Computed values

InGaZnO4 quenched into the amorphous state at 270 K ps⁻¹, Zn atom (bonded to 5 O; 2.72 Å from the defect) at interstitial H (charge -1; as a hydroxyl; nearest metals Zn at 2.5 Å, In at 2.5 Å, In at 2.7 Å, Zn at 2.7 Å and Zn at 2.8 Å) by HSE06 on r²SCAN geometries (remark: such values missed their lab check; a learned potential made the glass; the structure isn't a minimum in HSE06; it may ionize in a larger cell; metals trap two of the electrons, and in HSE06 such forms are almost never as stable as charge +1; includes a lasting rearrangement of the glass) => ⁶⁷Zn quadrupole coupling constant (C_Q) -11.1 MHz
amorphous In-Zn oxide (In:Zn = 1:3), Zn atom (bonded to 5 O; to 4 O without the defect; 3.98 Å from the defect) at an O vacancy (charge +2; the missing O was bonded to 1 In and 3 Zn; nearest metals In at 2.1 Å, Zn at 2.3 Å, Zn at 2.7 Å, Zn at 3.1 Å and Zn at 3.2 Å) by LAK on r²SCAN geometries (remark: such values missed their lab check; a learned potential made the glass) => ⁶⁷Zn quadrupole coupling constant (C_Q) -25.3 MHz